At the PBE+D3(BJ) level, RbAsF6 (rubidium hexafluoroarsenate) (R-3) (pressure: 6 GPa) shows an atomic volume of 14 Å³/atom.